FePt₅ (P-62m, No. 189); DFT (PBEsol); B_0: 264 GPa